Calculations on CsRbCaClI3 (Imm2) with MS2 (remark: doubtful: it includes the strain energy of another functional's geometry) yield an alloy formation enthalpy from the Immm parent compounds Cs2CaClI3 and Rb2CaClI3 of 0.495 meV atom⁻¹.